Crystal; System; Functional; Remark; Effective screening length λ_eff [Å]
shorted FeCAP made of (001)-oriented Pca21 ZrO2 and (111)-oriented, titanium-terminated TiN electrodes; 8 cation planes thick, rock-salt TiN strained to fit the film, abrupt single-domain model, polarization counted from cubic fluorite, with 1/2 O removed and 1/2 N added for each outermost cation at its top interface, at the top electrode; r²SCAN+rVV10; "this method missed its lab check; a band edge is near the Fermi level in r2SCAN+rVV10, so carriers may spill into the film; includes any change in the interface's bonding"; 0.078